Computed values

Q: What does r2SCAN-D4//ωB97X-D3(BJ) give for the gas-phase dissociative ionization e⁻ + TaOF2 → TaF2⁺ + O + 2 e⁻ (remark: not checked against measurements)?
A: The thermochemical onset at 0 K is 16.16 eV.